Calculated properties

Task: estimate the hybrid DFT (HSE06) result for BiInS2 [P21/c].
Answer: V/N 27.4 A^3/atom

Task: estimate the r2SCAN+rVV10 result for V5Se8 [C2/m].
Answer: formation energy per atom -0.88 eV atom⁻¹

Task: estimate the DFT (r2SCAN) result for KInO2 [R-3m].
Answer: density ρ 5.33 g/cc, decomposition energy (negative if stable) -118 meV atom⁻¹ and cohesive energy per atom 4.04 eV atom⁻¹

Task: estimate the hybrid DFT (HSE06) result for K3Au3Sb2 [R-3m].
Answer: theoretical min. direct gap 1.41 eV and bandgap calculated with spin–orbit coupling (SOC) 1.10 eV

Q: What does DFT (r2SCAN) give for SnSb2O6 [Pnma] (ISPIN = 1)?
A: The V/N is 13.3 A^3/atom.

Task: estimate the DFT (r2SCAN) result for La4TeS3 [P63/mmc].
Answer: formation energy per atom -2.27 eV atom⁻¹

Q: What does DFT (r2SCAN) give for Ti7Sn4 [R-3m]?
A: The magnetic moment is 0.00 μB/atom.

Q: What does r2SCAN+rVV10 give for PrTaO4 [P21/c] (remark: 4f moments left out)?
A: The magnetic moment is 0.00 μB/atom.

Q: What does DFT (r2SCAN) give for the (311) surface plane of Nd2PdO4 [Cmce]?
A: The surface energy γ is 1.16 J m-2.

Task: estimate the r2SCAN+rVV10 result for famatinite Cu3SbS4 [I-42m].
Answer: density ρ 4.79 g/cc, decomposition energy (negative if stable) 18 meV atom⁻¹ and cohesive energy per atom 3.73 eV atom⁻¹
Experiment gives Cu3SbS4 (I-42m) a density of 4.635 g/cm³ (famatinite, 300 K).

Q: What does DFT-PBEsol give for V5CAs3 [P63/mcm]?
A: The B_0 is 193 GPa.

Task: estimate the r2SCANh result for brownmillerite Sr2In2O5 [Ima2].
Answer: formation energy per atom -2.36 eV atom⁻¹

Task: estimate the r2SCAN+rVV10 result for AlI3Cl6 [C2/c].
Answer: B_0 11 GPa

Q: What does DFT (r2SCAN) give for a Cl interstitial (Cl_i) in Nb14S5 [Pnma]?
A: The binding energy of an extra chlorine atom to the host lattice is -2.04 eV, the ΔV on adding one Cl atom is 17.5 Å3 and the difference in total cell magnetic moment (with minus without one interstitial Cl atom) is 0.00 μ_B.

Q: What does DFT (r2SCAN) give for SrCa2O3 [Immm]?
A: The B_0 is 107 GPa.

Task: estimate the r2SCAN+U+rVV10 result for Gd3CuO6 [P-1].
Answer: largest atom-resolved magnetic moment 6.85 μ_B, magnetisation μ_0M 0.00 T and energy by which FM order is favored over the best competing order -4 meV per magnetic atom

Q: What does DFT (r2SCAN) give for the (010) surface of BaZnO2 [Cmcm] (remark: with the H2O split)?
A: The H2O adsorption energy is -1.63 eV.

Q: What does HSE06, as a correction to r2SCAN+rVV10 give for the (010) surface plane of Cd4TeSe3 [Pmm2]?
A: The HSE06 ionization potential is 5.86 eV and the EA (HSE06, most stable surface) is 4.51 eV.

Q: What does hybrid DFT (HSE06) give for HfTiO4 [P-1]?
A: The theoretical band-gap energy is 4.92 eV.
When HfTiO4 (orthorhombic, Pbcn) is measured, the optical gap is 3.42 eV (film, annealed, indirect allowed transition, XPS Hf:Ti 0.38:0.62, optical absorption).

Task: estimate the r2SCAN+U result for ZnFeTi(PO4)3 [R3c].
Answer: formation energy per atom -2.47 eV atom⁻¹

Q: What does hybrid DFT (HSE06) give for Sr2Al2SiO7 [P21]?
A: The theoretical band-gap energy is 6.02 eV.
As measured, Sr2Al2SiO7 (tetragonal, P-421m) has an optical gap of 5.72 eV (powder, host absorption edge, undoped, diffuse reflectance).

Q: What does r2SCAN+U give for Li16Mn7MoTe8O48 [R3]?
A: The magnetic moment is 0.29 μB/atom.

Task: estimate the r2SCAN+rVV10 result for BaCeO3 [Pm-3m].
Answer: B_0 126 GPa

Q: What does DFT (r2SCAN) give for Zr3Mn8Zn [P3m1]?
A: The V/N is 16.0 A^3/atom.